Calculated properties

| formula | symmetry | case | theory | remark | result |
|---|---|---|---|---|---|
| HgHf | P4/nmm, #129 | spin-unpolarized | r²SCAN | - | volume per atom 21.4 Å³ per atom |
| Cd2MgI6 | P-31m, #162 | - | r2SCAN+rVV10 | - | formation enthalpy -0.88 eV/atom |
| Cu2O, doped with 10^15 cm⁻³ N and 10^20.7 cm⁻³ Ag, grown at 1100 °C with anion share 0.85 | - | - | Our DFT code (r2SCAN) | - | thermal ionisation energy of the acceptor 0.160 eV; supersaturation of the dopant -0.00448 eV |
| Si–Si(O) dimer terminated by H3C– (left) and –H (right) at a strain of +1.5% | - | - | GGA-PBE | - | strain plus steric repulsion energy 1.05 eV per dimer |
| ZrPS | P4/nmm, #129 | - | r2SCAN+rVV10 | - | net magnetization 0.00 Bohr magnetons per atom |
| MgRbH3 | Pm-3m, #221 | - | HSE | - | theoretical smallest direct gap 5.46 eV |
| Cs8Sb2O9 | P-1, #2 | - | r²SCAN | - | volume per atom 26.9 Å³ per atom |
| Sr2H3I | P-3m1, #164 | - | r²SCAN | - | density 4.25 g/cm^3; formation energy ΔE_cp relative to the most competing phases 2 meV atom⁻¹; cohesive energy E_c 2.99 eV/atom |
| crystal of GaSb with zinc doping of 10^19.5 per cm³, thermally annealed at 400 °C following 700 °C growth at anion share 0.6 under hydrogen at 10^−1 bar | - | - | VASP (PBEsol) | - | log10 of the hole concentration in cm⁻³ 19.64; log10 of the number of compensating elementary charges per cm³ 14.96; log₁₀ solid solubility (cm⁻³) 20.72; supersaturation of the dopant -0.673 eV |
| GaMgCl3 | R-3, #148 | - | HSE | - | theoretical smallest direct gap 4.45 eV |
| CuTmAs2 | I4/mmm, #139 | (114) surface | PET-MAD, on structures that it relaxed and DFT didn't | on (114), nearest to Cu | H2 dissociation barrier starting from the gas-phase molecule, with energies and relaxed structures from a machine-learned interatomic potential 0.38 eV; H2 dissociation barrier from the adsorbed state, with energies and relaxed structures from a machine-learned interatomic potential 0.54 eV; H2 dissociation TS energy from a machine-learning potential on structures it optimized 0.38 eV |
| HfO2: the (−111) surface of monoclinic HfO2 with 1 C, 2 F and 3 H added, structure 9307b4 | - | - | Our DFT code (PBEsol) | - | relative energy (starting structure = 0) -1.41 eV |